DFT results

With ωB97M-V/SMD//B3LYP-D4, we obtain for aqueous SiH(GeH3)F-H (before any attack on the bond shown by the dash) a Wiberg index of the scissile Si–H bond to the leaving group of 0.92, an IAO-derived charge of the silicon center of 0.96 e, an IAO charge on the leaving H of -0.16 e, an E_HOMO of -10.091 eV and an E(LUMO) (may correspond to a diffuse state) of 0.988 eV.
Calculations on SiH2(SiH3)-H(aq) (before the bond indicated by the dash is attacked) with ωB97M-V/SMD//B3LYP-D4 yield a Wiberg index of the scissile Si–H bond to the leaving group of 0.96, an IAO-derived charge of the silicon center of 0.39 e, an IAO charge on the leaving H of -0.13 e, an E_HOMO of -10.248 eV and an E(LUMO) (may correspond to a diffuse state) of 1.155 eV.